Relaxed structures from a DFT study of an O vacancy holding one H in amorphous In-Ge oxide (In:Ge = 5:1)

They can include metastable forms and reference structures, such as a clean host or a free molecule. Learned potentials proposed many of the starting structures, and made any amorphous part.

A periodic cell (Ge10HIn50O94, charge +1), relaxed in r2SCAN:
155
Lattice="12.6658 0 0 0 12.6658 0 0 0 12.6658" pbc="T T T"
In 10.879 12.031 0.042
Ge 8.399 4.892 0.116
O 3.506 5.214 0.137
O 9.157 6.46 0.113
O 11.583 4.269 0.192
O 7.079 9.363 0.226
Ge 8.748 9.844 0.195
O 0.436 1.238 0.347
O 8.848 11.6 0.323
In 2.914 2.097 0.368
O 4.77 7.984 0.429
O 2.928 12.573 0.648
O 6.678 5.1 0.747
In 0.293 8.811 0.706
O 11.564 7.178 0.877
O 2.429 9.485 0.994
O 6.446 12.153 1.093
O 4.731 2.027 1.34
In 11.451 2.401 1.264
O 8.887 3.648 1.28
O 12.241 11.038 1.284
In 6.699 2.734 1.487
O 9.752 9.326 1.516
O 1.953 3.484 1.569
Ge 2.891 4.995 1.779
In 12.234 5.49 1.934
In 1.064 12.429 1.931
In 4.643 12.652 1.927
In 9.655 7.297 2.026
In 6.09 8.852 1.959
O 1.597 6.073 2.326
O 4.603 10.383 2.548
Ge 2.954 9.762 2.614
In 7.97 12.006 2.598
O 7.661 1.389 2.78
O 12.06 3.622 2.81
O 7.636 7.401 2.822
O 0.24 8.737 2.826
O 12.258 1.026 2.929
O 4.178 4.689 2.926
In 6.23 5.695 2.924
O 2.473 1.079 3.04
O 10.359 5.619 3.034
O 4.945 7.373 2.96
O 9.986 11.765 3.063
In 11.272 10.039 3.202
O 1.98 11.068 3.231
In 1.097 2.604 3.424
O 6.945 3.796 3.366
In 9.11 3.93 3.399
O 7.124 10.148 3.466
O 5.296 0.032 3.944
O 10.239 8.215 3.994
O 2.971 8.651 3.955
In 1.237 7.406 4.179
In 10.706 0.577 4.354
In 8.314 8.772 4.532
O 9.78 2.446 4.642
Ge 4.378 7.379 4.647
In 6.754 1.653 4.674
O 0.021 5.883 4.836
In 5.344 10.684 4.754
In 3.399 0.632 4.894
O 12.119 11.059 4.865
O 5.625 5.909 5.024
O 8.048 12.594 5.021
O 1.928 3.5 5.083
In 3.912 4.341 5.083
O 3.015 6.364 5.119
O 8.81 5.112 5.192
In 10.661 6.281 5.154
O 4.7 2.268 5.325
In 1.546 10.718 5.28
O 5.227 8.628 5.533
O 3.588 11.257 5.69
O 0.932 8.796 5.836
O 1.568 0.195 5.857
O 9.387 10.223 5.926
O 8.021 7.739 6.311
Ge 8.168 11.451 6.321
O 10.924 0.463 6.395
In 0.522 4.37 6.356
In 7.195 5.727 6.433
O 6.649 10.583 6.43
O 7.34 2.507 6.535
In 9.317 3.355 6.572
O 11.104 4.424 6.66
In 11.31 11.111 6.78
O 11.081 7.237 7.017
O 4.539 4.346 7.104
In 6.343 8.683 7.405
In 5.075 2.349 7.49
In 0.99 7.672 7.547
O 5.969 0.381 7.668
In 2.106 0.006 7.836
O 0.578 2.746 7.819
O 8.489 4.938 7.921
O 3.129 7.591 7.883
In 9.588 8.319 7.87
O 8.708 12.073 7.866
O 0.578 5.703 8.002
In 11.715 1.371 8.116
O 6.194 6.648 8.127
O 3.219 1.708 8.278
O 0.094 12.078 8.267
In 7.813 1.269 8.377
O 9.758 2.201 8.406
In 4.247 5.934 8.424
In 11.098 5.559 8.474
O 10.786 10.005 8.478
O 7.994 9.231 8.736
O 1.113 9.179 8.989
O 5.31 9.529 9.054
O 3.24 11.422 9.05
In 5.411 11.689 9.085
O 6.325 2.567 9.23
In 2.005 3.078 9.308
In 3.213 9.17 9.251
O 3.057 4.803 9.625
O 9.784 6.855 9.584
In 7.762 5.679 9.704
In 9.156 11.04 9.693
In 12.426 10.464 9.929
O 11.008 4.008 10.002
O 12.066 1.616 10.269
O 8.447 0.759 10.378
O 7.155 11.112 10.436
O 5.857 4.763 10.563
In 6.902 9.038 10.604
In 9.787 2.343 10.704
O 10.855 11.703 10.679
Ge 5.777 3.019 10.819
O 12.372 6.227 10.794
O 3.755 7.288 10.771
O 5.041 0.03 10.926
O 2.259 1.541 11.015
O 6.93 7.079 10.997
H 4.314 2.719 11.141
O 1.104 3.946 11.136
In 2.08 5.899 11.104
O 0.989 11.853 11.126
O 8.573 4.226 11.169
Ge 12.125 4.541 11.224
Ge 0.595 0.896 11.274
O 9.194 9.24 11.274
O 3.383 9.855 11.258
In 3.147 11.935 11.259
In 10.699 7.515 11.442
O 11.994 9.168 11.565
In 7 0.069 11.834
In 5.309 6.204 12.008
O 6.794 2.274 12.075
Ge 3.268 8.427 12.282
O 1.737 7.521 12.361
O 10.295 1.399 12.611

A periodic cell (Ge10HIn50O94, charge +1), relaxed in HSE06:
155
Lattice="12.6658 0 0 0 12.6658 0 0 0 12.6658" pbc="T T T"
In 10.897 12.07 0.04
Ge 8.388 4.899 0.121
O 9.153 6.46 0.118
O 11.601 4.276 0.166
O 3.527 5.21 0.157
O 7.095 9.372 0.232
Ge 8.76 9.857 0.204
O 0.357 1.141 0.336
O 8.885 11.603 0.337
In 2.996 2.069 0.38
O 4.767 7.981 0.438
O 6.681 5.128 0.745
In 0.283 8.788 0.693
O 2.945 12.57 0.666
O 11.552 7.17 0.856
O 2.416 9.446 0.986
O 6.497 12.171 1.1
In 11.466 2.409 1.229
O 8.873 3.668 1.294
O 12.225 11.048 1.292
O 4.773 1.993 1.382
In 6.734 2.71 1.511
O 9.75 9.321 1.523
O 1.993 3.433 1.553
Ge 2.887 4.963 1.781
In 12.215 5.495 1.913
In 4.684 12.611 1.918
In 9.654 7.3 2.025
In 6.105 8.836 1.951
In 1.047 12.427 1.955
O 1.58 6.021 2.315
O 4.604 10.366 2.515
Ge 2.958 9.749 2.593
In 7.986 12.008 2.626
O 7.66 1.382 2.83
O 12.083 3.62 2.755
O 7.645 7.399 2.824
O 0.216 8.707 2.805
O 12.24 1.037 2.935
O 4.161 4.684 2.942
In 6.233 5.688 2.924
O 10.364 5.628 3.032
O 4.98 7.36 2.963
O 2.434 1.058 3.074
O 9.984 11.761 3.124
In 11.284 10.039 3.207
O 1.964 11.033 3.21
O 6.96 3.813 3.35
In 1.091 2.604 3.414
In 9.106 3.958 3.415
O 7.126 10.139 3.462
O 5.296 0.008 3.933
O 2.979 8.602 3.89
O 10.229 8.222 3.994
In 1.24 7.39 4.158
In 10.681 0.626 4.35
In 8.318 8.774 4.528
Ge 4.385 7.361 4.635
In 6.732 1.616 4.708
O 9.802 2.496 4.658
In 5.361 10.656 4.736
O 0.004 5.897 4.835
In 3.402 0.584 4.885
O 12.144 10.989 4.894
O 5.618 5.891 5.025
O 8.026 12.577 5.04
O 1.888 3.523 5.066
In 3.883 4.322 5.082
O 3.023 6.359 5.113
O 8.818 5.144 5.198
In 10.66 6.306 5.16
O 4.68 2.226 5.35
In 1.561 10.692 5.269
O 5.217 8.612 5.527
O 3.598 11.208 5.611
O 1.003 8.763 5.815
O 1.614 0.135 5.901
O 9.378 10.224 5.947
In 0.491 4.394 6.346
O 8.003 7.768 6.307
Ge 8.157 11.439 6.337
O 10.955 0.471 6.372
In 7.191 5.77 6.418
O 6.638 10.577 6.426
O 7.352 2.479 6.533
In 9.302 3.395 6.592
O 11.085 4.467 6.707
In 11.309 11.133 6.775
O 11.051 7.261 7.015
O 4.468 4.31 7.097
In 6.325 8.695 7.41
In 5.027 2.33 7.515
In 1.047 7.7 7.542
O 5.949 0.385 7.703
O 0.563 2.785 7.812
O 8.376 4.905 7.91
O 3.15 7.606 7.922
In 9.578 8.349 7.857
O 8.686 12.086 7.87
In 2.085 12.656 7.882
O 0.595 5.748 7.962
In 11.716 1.397 8.102
O 6.155 6.667 8.094
O 3.178 1.698 8.319
O 0.073 12.105 8.269
In 7.799 1.288 8.369
O 9.757 2.195 8.391
In 4.236 5.921 8.384
In 11.154 5.626 8.501
O 10.781 10.033 8.473
O 7.994 9.252 8.727
O 1.132 9.227 8.953
O 5.323 9.549 9.072
O 3.26 11.425 9.061
In 5.421 11.695 9.117
O 6.286 2.552 9.243
In 1.982 3.1 9.302
In 3.227 9.191 9.262
O 3.076 4.797 9.614
O 9.748 6.864 9.554
In 7.766 5.679 9.702
In 9.17 11.065 9.686
In 12.425 10.464 9.927
O 10.996 4.007 9.984
O 12.101 1.622 10.254
O 8.437 0.794 10.371
O 7.188 11.123 10.45
O 5.877 4.765 10.59
In 6.941 9.051 10.597
In 9.785 2.359 10.688
O 12.27 6.248 10.718
O 10.863 11.695 10.694
Ge 5.789 3.031 10.837
O 3.772 7.276 10.803
O 6.926 7.093 10.963
O 5.045 12.653 10.969
O 2.255 1.593 11.075
O 1.08 4.013 11.091
In 2.155 5.862 11.137
O 1.029 11.872 11.065
H 4.327 2.726 11.172
O 8.571 4.237 11.178
Ge 12.097 4.576 11.196
Ge 0.614 0.899 11.268
O 9.2 9.246 11.288
O 3.362 9.833 11.266
In 3.155 11.907 11.285
In 10.669 7.53 11.429
O 12.008 9.153 11.548
In 7.021 0.078 11.836
In 5.336 6.222 12.012
O 6.787 2.275 12.096
O 1.732 7.492 12.343
Ge 3.264 8.402 12.284
O 10.283 1.429 12.594

A periodic cell (Ge10In50O95), relaxed in r2SCAN:
155
Lattice="12.6658 0 0 0 12.6658 0 0 0 12.6658" pbc="T T T"
O 10.106 1.442 0.135
Ge 8.369 4.956 0.119
O 9.159 6.505 0.113
In 3.159 2.218 0.158
O 11.613 4.207 0.187
O 3.513 5.303 0.19
O 7.089 9.386 0.248
Ge 8.763 9.852 0.206
O 0.116 0.938 0.324
In 10.862 12.093 0.263
O 8.806 11.608 0.404
O 4.775 8.055 0.453
O 2.921 0.048 0.653
O 6.655 5.173 0.74
In 0.287 8.836 0.762
O 11.577 7.167 0.887
O 2.434 9.561 1.034
O 6.38 12.226 1.147
In 11.461 2.381 1.316
O 8.855 3.736 1.299
O 12.268 10.969 1.401
O 4.781 2.115 1.48
In 6.754 2.742 1.518
O 2.062 3.387 1.542
O 9.788 9.351 1.515
Ge 2.917 4.949 1.803
In 12.258 5.465 1.873
In 1.125 12.426 1.94
In 4.585 0.101 2.037
In 9.681 7.335 2.021
In 6.088 8.895 1.971
O 1.597 5.976 2.398
O 4.585 10.417 2.608
In 8.001 12.034 2.559
Ge 2.942 9.771 2.676
O 7.728 1.41 2.808
O 12.153 3.62 2.81
O 7.678 7.424 2.847
In 6.253 5.713 2.922
O 0.224 8.642 2.892
O 12.355 1.029 2.986
O 4.2 4.709 2.973
O 10.411 5.652 3.024
O 4.99 7.388 2.977
O 10.051 11.824 3.036
O 2.571 0.993 3.159
In 11.356 10.078 3.286
O 1.892 11.01 3.3
In 1.208 2.586 3.422
O 7.006 3.841 3.399
In 9.152 3.973 3.416
O 7.159 10.188 3.446
O 5.371 0.051 4.021
O 10.252 8.276 3.997
O 2.986 8.589 3.953
In 1.264 7.333 4.229
In 10.76 0.597 4.395
In 8.325 8.832 4.546
O 9.806 2.465 4.62
In 6.809 1.641 4.692
Ge 4.412 7.383 4.661
In 5.382 10.689 4.746
In 3.456 0.606 5.037
O 0.041 5.832 5.01
O 5.692 5.92 5.042
O 12.099 11.107 5.001
O 1.978 3.473 5.134
In 3.969 4.341 5.124
In 10.716 6.421 5.066
O 8.154 12.627 5.08
O 3.07 6.351 5.167
O 4.748 2.282 5.348
O 8.988 5.104 5.27
In 1.545 10.73 5.396
O 5.264 8.636 5.536
O 3.618 11.206 5.659
O 0.957 8.758 5.862
O 1.612 0.175 5.961
O 9.43 10.239 5.979
O 8.035 7.777 6.299
O 10.977 0.66 6.447
In 7.296 5.763 6.427
O 6.697 10.59 6.411
Ge 8.208 11.469 6.372
O 7.358 2.54 6.541
In 0.636 4.271 6.516
In 9.345 3.298 6.581
In 11.289 11.317 6.938
O 11.309 3.847 7.034
O 10.948 7.123 7.018
O 4.604 4.381 7.142
In 6.35 8.717 7.419
In 5.213 2.392 7.476
In 1.062 7.626 7.576
O 6.074 0.366 7.678
O 8.614 4.989 7.94
O 3.194 7.658 7.885
In 9.605 8.374 7.886
O 8.818 12.074 7.909
In 1.95 0.299 7.987
O 0.937 2.529 8.026
O 0.464 5.715 8.02
O 6.27 6.665 8.128
In 11.689 1.711 8.165
O 3.48 1.663 8.365
O 0.006 12.2 8.408
In 7.837 1.229 8.481
O 9.654 2.245 8.533
In 10.984 5.475 8.452
In 4.313 5.988 8.451
O 10.774 10.048 8.553
O 7.984 9.237 8.746
O 1.087 9.15 9.003
O 5.285 9.596 9.037
O 3.146 11.499 9.047
In 5.307 11.767 9.087
In 3.183 9.261 9.242
O 6.376 2.589 9.266
O 2.853 5.032 9.459
In 2.412 3.029 9.568
O 9.81 6.872 9.621
In 7.781 5.747 9.705
In 9.178 11.107 9.819
In 12.392 10.414 9.991
O 11.034 3.998 10.051
O 11.868 1.595 10.361
O 7.13 11.15 10.445
O 8.447 0.723 10.484
O 5.85 4.854 10.494
In 6.888 9.094 10.607
In 9.757 2.343 10.831
Ge 5.78 3.113 10.815
O 3.753 7.337 10.817
O 12.453 6.179 10.889
O 10.87 11.669 10.895
O 4.989 0.023 10.963
O 2.036 1.352 10.961
O 6.925 7.135 11.008
O 4.071 2.925 11.113
In 2.062 5.963 11.131
Ge 0.402 0.722 11.241
O 1.218 3.922 11.243
O 8.543 4.265 11.183
Ge 12.221 4.47 11.228
O 0.929 11.702 11.195
O 9.186 9.276 11.274
O 3.368 9.895 11.268
In 3.068 11.97 11.274
In 10.741 7.468 11.457
O 12.011 9.095 11.59
In 6.923 0.078 11.874
In 5.294 6.262 12.013
O 6.727 2.321 12.085
Ge 3.265 8.484 12.314
O 1.752 7.563 12.442

A periodic cell (Ge10HIn50O94, net moment 1 μB), relaxed in r2SCAN:
155
Lattice="12.6658 0 0 0 12.6658 0 0 0 12.6658" pbc="T T T"
Ge 8.332 4.99 0.094
O 9.168 6.521 0.119
O 0.102 0.827 0.204
In 3.013 2.277 0.153
O 3.533 5.199 0.163
O 7.097 9.35 0.215
Ge 8.769 9.836 0.181
O 10.01 1.331 0.433
O 8.754 11.587 0.414
O 4.753 8.023 0.487
O 2.884 0.115 0.593
In 10.811 12.058 0.614
O 6.64 5.244 0.714
In 0.283 8.745 0.841
O 11.637 6.993 1.013
O 2.431 9.536 1.073
O 6.353 12.345 1.146
In 11.582 2.36 1.219
O 8.77 3.732 1.241
O 4.742 2.172 1.332
O 9.838 9.302 1.438
In 6.734 2.714 1.504
O 12.306 10.869 1.49
O 2.048 3.441 1.604
Ge 2.958 4.976 1.828
In 1.137 12.382 1.871
In 4.541 0.188 2.041
In 6.102 8.895 1.961
In 9.692 7.309 2.052
In 12.354 5.635 2.437
O 1.758 6.12 2.401
In 7.982 12.066 2.543
O 4.629 10.464 2.574
O 12.209 3.618 2.681
Ge 2.997 9.814 2.688
O 7.747 1.438 2.84
O 7.664 7.445 2.822
In 6.26 5.729 2.927
O 0.215 8.585 2.947
O 10.087 11.831 2.949
O 12.407 1.007 2.95
O 4.24 4.706 2.98
O 4.986 7.409 2.984
O 10.296 5.601 3.097
O 2.64 0.966 3.168
O 6.931 3.82 3.349
O 1.909 11.027 3.299
In 1.233 2.538 3.407
In 9.071 3.898 3.362
In 11.377 10.026 3.368
O 7.195 10.21 3.433
O 5.405 0.09 4.013
O 10.228 8.261 4.004
O 3.051 8.683 4.009
In 1.345 7.453 4.314
In 10.759 0.596 4.379
O 9.854 2.478 4.593
In 8.304 8.808 4.551
In 6.8 1.633 4.718
O 12.643 5.916 4.652
Ge 4.439 7.41 4.675
In 5.44 10.728 4.738
O 5.652 5.944 5.035
O 12.128 11.092 5.03
In 3.461 0.621 5.097
O 1.952 3.556 5.054
In 3.96 4.375 5.133
O 8.234 12.627 5.109
O 8.749 5.09 5.182
In 10.594 6.293 5.176
O 3.07 6.409 5.202
O 4.709 2.308 5.361
In 1.595 10.776 5.405
O 5.315 8.666 5.526
O 3.672 11.231 5.636
O 1.027 8.827 5.936
O 1.651 0.151 6.099
O 9.49 10.226 6.083
In 0.529 4.338 6.34
O 8.03 7.761 6.291
O 11.044 0.633 6.419
O 6.74 10.618 6.421
Ge 8.265 11.477 6.422
O 7.307 2.584 6.52
In 9.308 3.376 6.498
O 11.118 4.465 6.507
In 7.208 5.761 6.455
O 11.003 7.301 6.983
In 11.353 11.326 6.986
O 4.62 4.417 7.151
In 6.35 8.708 7.414
In 5.175 2.414 7.488
In 1.173 7.651 7.606
O 6.071 0.42 7.701
O 0.657 2.726 7.813
O 8.626 5.081 7.915
O 0.533 5.747 7.886
O 3.274 7.626 7.939
In 9.634 8.498 7.872
O 8.838 12.113 7.967
In 1.965 0.201 8.155
In 11.605 1.641 8.236
O 6.242 6.662 8.162
O 3.356 1.78 8.297
O 9.647 2.331 8.291
In 10.997 5.608 8.343
In 7.872 1.303 8.455
O 12.617 12.278 8.537
In 4.315 5.927 8.566
O 7.962 9.207 8.703
O 10.795 10.149 8.692
O 3.222 11.42 9.036
O 1.153 9.076 9.108
O 5.338 9.593 9.063
In 5.368 11.756 9.085
O 6.396 2.629 9.252
In 3.268 9.201 9.332
In 2.05 3.025 9.36
O 11.229 3.991 9.626
O 2.926 4.87 9.629
In 7.833 5.823 9.674
O 9.887 6.91 9.658
In 9.301 11.333 9.956
In 12.397 10.185 10.137
O 1.708 1.075 10.414
O 11.696 1.636 10.396
O 7.154 11.245 10.399
O 8.558 0.784 10.49
O 5.788 4.853 10.516
In 6.976 9.145 10.567
Ge 5.805 3.113 10.804
O 3.74 7.311 10.823
O 4.955 0.113 10.919
Ge 12.213 4.248 11.031
O 12.537 5.987 11.006
O 6.951 7.161 10.988
Ge 0.083 0.369 11.084
H 4.304 2.752 11.123
O 8.553 4.319 11.145
O 11.129 11.808 11.12
In 9.762 2.386 11.183
In 2.072 5.877 11.243
O 9.182 9.492 11.188
In 3.031 11.998 11.222
O 1.224 3.72 11.284
O 3.488 9.916 11.325
O 0.981 11.464 11.259
In 10.835 7.208 11.546
O 11.907 8.942 11.707
In 6.89 0.101 11.856
O 6.806 2.342 12.048
In 5.315 6.309 12.005
O 11.168 3.755 12.342
Ge 3.264 8.505 12.346
O 1.748 7.586 12.414

A periodic cell (Ge10HIn50O94, net moment 1 μB), relaxed in HSE06:
155
Lattice="12.6658 0 0 0 12.6658 0 0 0 12.6658" pbc="T T T"
Ge 8.319 4.996 0.089
O 9.188 6.506 0.12
O 0.108 0.794 0.166
In 3.111 2.229 0.229
O 3.534 5.242 0.188
O 7.12 9.365 0.222
Ge 8.786 9.85 0.181
O 10.053 1.331 0.472
O 4.757 8.033 0.486
O 8.811 11.586 0.454
In 10.856 12.064 0.6
O 2.908 0.002 0.67
O 6.647 5.29 0.704
In 0.282 8.719 0.855
O 11.642 6.982 1.028
O 2.421 9.483 1.094
O 6.396 12.308 1.135
In 11.666 2.364 1.156
O 8.756 3.74 1.234
O 4.803 2.098 1.441
O 9.847 9.284 1.417
In 6.767 2.681 1.519
O 12.307 10.884 1.517
O 2.105 3.432 1.651
Ge 2.963 4.983 1.839
In 6.112 8.891 1.945
In 1.148 12.382 1.909
In 4.585 0.104 2.049
In 9.701 7.31 2.043
In 12.357 5.639 2.446
O 1.753 6.111 2.411
In 8.014 12.05 2.537
O 12.238 3.624 2.619
O 4.631 10.443 2.572
Ge 2.999 9.799 2.688
O 7.68 7.444 2.812
O 12.406 1.025 2.936
O 7.727 1.402 2.871
In 6.261 5.728 2.921
O 4.24 4.733 2.999
O 5.03 7.417 2.995
O 0.215 8.585 2.953
O 10.092 11.816 3.017
O 10.298 5.609 3.095
O 2.599 0.963 3.204
O 6.952 3.838 3.314
In 9.067 3.929 3.348
O 1.918 11.004 3.311
In 1.236 2.554 3.408
In 11.4 10.029 3.395
O 7.198 10.205 3.432
O 5.394 0.058 4.023
O 10.223 8.277 3.993
O 3.066 8.646 3.977
In 1.359 7.444 4.31
In 10.735 0.646 4.353
In 8.302 8.796 4.52
O 9.85 2.514 4.566
O 12.634 5.935 4.635
In 6.778 1.587 4.737
Ge 4.453 7.396 4.672
In 5.449 10.705 4.745
O 5.66 5.939 5.036
In 3.451 0.591 5.095
O 1.915 3.586 5.054
In 3.945 4.362 5.134
O 12.171 11.005 5.083
O 8.21 12.622 5.146
O 8.746 5.114 5.173
In 10.599 6.298 5.16
O 3.087 6.404 5.202
O 4.686 2.277 5.378
In 1.618 10.745 5.419
O 5.292 8.659 5.541
O 3.678 11.206 5.604
O 1.099 8.79 5.941
O 1.688 0.099 6.147
O 9.489 10.237 6.114
O 7.997 7.803 6.268
O 11.074 0.637 6.366
In 0.51 4.352 6.358
In 7.224 5.812 6.442
O 6.731 10.618 6.43
Ge 8.255 11.471 6.444
O 7.294 2.575 6.496
In 9.285 3.4 6.469
O 11.103 4.488 6.482
O 10.924 7.307 6.96
In 11.358 11.354 6.982
O 4.568 4.394 7.143
In 6.325 8.715 7.423
In 5.162 2.41 7.499
In 1.216 7.659 7.624
O 6.063 0.43 7.751
O 0.645 2.77 7.823
In 9.621 8.557 7.838
O 8.604 5.105 7.907
O 0.493 5.796 7.851
O 3.287 7.631 7.989
O 8.822 12.119 7.983
O 6.221 6.665 8.137
In 1.958 0.195 8.194
In 11.605 1.664 8.211
O 9.65 2.313 8.198
O 3.347 1.786 8.308
In 10.951 5.638 8.312
In 7.877 1.323 8.445
In 4.312 5.91 8.544
O 12.58 12.322 8.512
O 7.946 9.194 8.692
O 10.8 10.169 8.691
O 1.153 9.093 9.102
O 5.337 9.61 9.08
O 3.22 11.42 9.06
In 5.35 11.762 9.112
O 6.434 2.667 9.228
In 2.054 3.023 9.374
In 3.269 9.212 9.362
O 11.197 4.022 9.57
O 2.931 4.879 9.631
In 7.83 5.834 9.676
O 9.877 6.917 9.666
In 9.303 11.37 9.963
In 12.382 10.154 10.15
O 1.637 1.043 10.314
O 11.637 1.63 10.377
O 7.159 11.264 10.41
O 8.553 0.806 10.494
O 5.834 4.877 10.518
In 7.001 9.167 10.561
Ge 5.838 3.135 10.785
O 4.928 0.075 10.95
O 3.728 7.311 10.855
Ge 0.053 0.368 11.03
Ge 12.168 4.274 10.969
O 12.507 6.004 11.004
O 6.948 7.191 10.966
H 4.365 2.756 11.069
O 11.123 11.809 11.111
In 9.746 2.366 11.245
O 1.16 3.756 11.204
O 8.545 4.318 11.151
O 9.177 9.541 11.181
O 0.956 11.467 11.216
In 2.067 5.85 11.258
O 3.436 9.905 11.347
In 2.997 11.994 11.257
In 10.832 7.201 11.544
O 11.894 8.935 11.729
In 6.86 0.114 11.848
In 5.322 6.33 11.992
O 6.805 2.339 12.056
O 11.16 3.736 12.293
O 1.733 7.568 12.41
Ge 3.252 8.479 12.352

A periodic cell (Ge10HIn50O94, charge -1), relaxed in r2SCAN:
155
Lattice="12.6658 0 0 0 12.6658 0 0 0 12.6658" pbc="T T T"
Ge 8.18 5.128 0.038
O 9.144 6.575 0.037
In 3.36 2.287 0.119
O 3.494 5.229 0.111
O 0.155 0.762 0.185
O 7.106 9.356 0.198
Ge 8.776 9.846 0.162
O 4.709 8.049 0.443
O 8.784 11.59 0.439
O 2.935 0.134 0.611
O 6.54 5.434 0.687
In 10.86 11.992 0.713
O 10.148 1.274 0.786
In 0.236 8.76 0.831
O 11.621 7.001 0.97
In 11.816 2.401 1.08
O 2.389 9.538 1.072
O 8.728 3.895 1.161
O 6.335 12.088 1.265
O 4.948 2.05 1.377
In 6.924 2.588 1.445
O 9.861 9.3 1.396
O 12.365 10.834 1.545
O 2.223 3.33 1.554
Ge 2.985 4.943 1.781
In 6.076 8.894 1.914
In 1.209 12.376 1.867
In 9.704 7.298 2
In 4.565 0.107 2.102
In 12.389 5.685 2.401
O 1.797 6.074 2.379
O 12.383 3.653 2.539
O 4.585 10.42 2.604
In 8.026 12.006 2.621
Ge 2.951 9.773 2.694
O 7.687 7.416 2.778
O 12.524 1.02 2.946
O 7.783 1.365 2.881
In 6.248 5.685 2.864
O 5.005 7.391 2.95
O 0.228 8.525 2.948
O 4.246 4.679 2.962
O 10.343 5.587 3.034
O 10.151 11.767 3.007
O 2.719 0.921 3.213
O 6.964 3.783 3.269
In 9.091 3.92 3.276
O 1.887 10.994 3.332
In 1.344 2.535 3.367
O 7.18 10.155 3.435
In 11.436 9.988 3.451
O 10.248 8.232 3.962
O 3.053 8.623 3.988
O 5.399 0.053 4.077
In 10.858 0.637 4.323
In 1.367 7.408 4.333
O 9.931 2.507 4.468
In 8.309 8.746 4.487
O 0.001 5.884 4.598
Ge 4.459 7.371 4.639
In 6.769 1.63 4.701
In 5.418 10.679 4.729
O 5.667 5.902 4.98
O 1.958 3.532 5.06
In 3.971 4.346 5.135
O 8.767 5.107 5.098
In 10.638 6.263 5.117
O 12.146 11.063 5.109
O 8.203 12.588 5.05
In 3.49 0.591 5.169
O 3.097 6.376 5.195
O 4.705 2.294 5.413
O 5.322 8.634 5.49
In 1.597 10.763 5.461
O 3.667 11.182 5.666
O 1.058 8.793 5.929
O 9.462 10.191 6.021
O 1.666 0.139 6.137
O 8.014 7.783 6.255
O 11.142 0.744 6.358
O 7.301 2.631 6.438
In 9.319 3.363 6.365
In 0.547 4.252 6.399
O 11.136 4.45 6.426
In 7.228 5.776 6.384
O 6.689 10.65 6.434
Ge 8.243 11.449 6.362
O 10.956 7.311 6.907
In 11.277 11.455 7.013
O 4.581 4.43 7.15
In 6.321 8.74 7.394
In 5.217 2.476 7.574
In 1.227 7.624 7.603
O 6.087 0.477 7.77
O 8.635 5.126 7.843
O 0.47 5.772 7.806
In 9.604 8.542 7.766
O 0.737 2.643 7.864
O 3.313 7.648 7.933
O 8.899 12.107 7.854
O 6.225 6.715 8.043
O 9.635 2.347 8.11
In 1.895 0.296 8.19
In 11.568 1.765 8.338
In 10.918 5.633 8.254
O 3.403 1.797 8.382
In 7.916 1.326 8.455
In 4.296 5.909 8.596
O 12.524 12.325 8.588
O 7.959 9.25 8.675
O 10.783 10.15 8.664
O 3.182 11.463 9.032
O 1.145 9.077 9.076
O 5.32 9.639 9.051
In 5.319 11.815 9.119
O 6.57 2.796 9.239
In 3.256 9.232 9.325
O 11.299 3.953 9.389
In 2.091 3.009 9.505
O 2.693 4.977 9.548
In 7.729 5.935 9.537
O 9.82 6.93 9.589
In 9.296 11.299 9.894
In 12.39 10.183 10.102
O 5.576 5.078 10.18
O 8.738 0.643 10.294
O 1.586 1.005 10.326
O 7.126 11.257 10.408
O 11.595 1.646 10.507
In 6.953 9.179 10.543
O 3.616 7.361 10.807
Ge 6.121 3.402 10.866
Ge 12.04 4.182 10.928
O 4.914 0.074 11.006
O 12.357 5.942 10.967
O 6.917 7.216 10.96
Ge 0.005 0.319 11.057
H 3.462 2.639 11.124
O 8.065 4.388 11.102
In 1.913 5.865 11.243
O 9.174 9.496 11.164
O 11.122 11.788 11.185
In 2.965 12.012 11.229
O 1.033 3.733 11.306
O 3.428 9.934 11.326
O 0.951 11.422 11.272
In 10.77 7.26 11.465
In 9.562 2.055 11.567
O 11.892 8.948 11.67
In 5.221 6.345 11.887
In 6.818 12.608 11.976
O 10.945 3.678 12.218
O 7.537 1.866 12.27
Ge 3.198 8.504 12.322
O 1.677 7.574 12.432
